{"compound": "orthorhombic Ta₂Ge", "space_group": "Pnma, #62", "method": "DFT-r2SCAN", "bare intraband plasma frequency ħω_p [eV]": 3.33, "smallest eigenvalue of the unscreened plasma frequency tensor [eV]": 2.69, "lowest bulk plasmon energy [eV]": 20.75, "αs (opaque sample) [%]": 43, "visible light transmission (VLT) through a 10 nm film [%]": 20, "hyperbolic bandwidth [eV]": 0.00}
{"compound": "tetragonal V₂Fe₃", "space_group": "I4/mmm, #139", "method": "DFT-r2SCAN", "bare intraband plasma frequency ħω_p [eV]": 4.64, "smallest eigenvalue of the unscreened plasma frequency tensor [eV]": 4.48, "lowest bulk plasmon energy [eV]": 16.01, "αs (opaque sample) [%]": 43, "visible light transmission (VLT) through a 10 nm film [%]": 22, "hyperbolic bandwidth [eV]": 0.00}
{"compound": "Rh5PdIn6", "space_group": "Cmmm", "method": "DFT-r2SCAN", "bare intraband plasma frequency ħω_p [eV]": 4.84, "smallest eigenvalue of the unscreened plasma frequency tensor [eV]": 4.29, "lowest bulk plasmon energy [eV]": 12.16, "plasmonic FOM (−Re ε/Im ε) at 633 nm": 0.07, "αs (opaque sample) [%]": 44, "visible light transmission (VLT) through a 10 nm film [%]": 36}
{"compound": "SrAg3Sb2", "space_group": "C2/m", "method": "r2SCAN+rVV10", "bare intraband plasma frequency ħω_p [eV]": 2.75, "smallest eigenvalue of the unscreened plasma frequency tensor [eV]": 1.61, "lowest bulk plasmon energy [eV]": 12.06, "αs (opaque sample) [%]": 56, "visible light transmission (VLT) through a 10 nm film [%]": 27, "hyperbolic bandwidth [eV]": 0.00}
{"compound": "orthorhombic Zr₃RhPt₂ZnAl₂", "space_group": "Amm2, #38", "method": "DFT-r2SCAN", "bare intraband plasma frequency ħω_p [eV]": 3.54, "smallest eigenvalue of the unscreened plasma frequency tensor [eV]": 2.09, "lowest bulk plasmon energy [eV]": 16.01, "αs (opaque sample) [%]": 45, "visible light transmission (VLT) through a 10 nm film [%]": 19, "hyperbolic bandwidth [eV]": 0.00}
{"compound": "tetragonal Sr₂PdAu₄Ga₃", "space_group": "P4̄m2, #115", "method": "DFT-r2SCAN", "bare intraband plasma frequency ħω_p [eV]": 5.11, "smallest eigenvalue of the unscreened plasma frequency tensor [eV]": 4.10, "lowest bulk plasmon energy [eV]": 11.33, "plasmonic FOM (−Re ε/Im ε) at 633 nm": 0.69, "αs (opaque sample) [%]": 31, "visible light transmission (VLT) through a 10 nm film [%]": 31}
{"compound": "orthorhombic DyNiGe₂", "space_group": "Immm, #71", "method": "DFT-r2SCAN", "bare intraband plasma frequency ħω_p [eV]": 3.98, "smallest eigenvalue of the unscreened plasma frequency tensor [eV]": 2.89, "lowest bulk plasmon energy [eV]": 16.60, "αs (opaque sample) [%]": 46, "visible light transmission (VLT) through a 10 nm film [%]": 24, "hyperbolic bandwidth [eV]": 0.00}
{"compound": "tetragonal LaBi₃", "space_group": "I4/mmm, #139", "method": "r2SCAN+rVV10", "bare intraband plasma frequency ħω_p [eV]": 6.29, "smallest eigenvalue of the unscreened plasma frequency tensor [eV]": 5.28, "lowest bulk plasmon energy [eV]": 13.03, "plasmonic FOM (−Re ε/Im ε) at 633 nm": 0.64, "αs (opaque sample) [%]": 30, "visible light transmission (VLT) through a 10 nm film [%]": 26}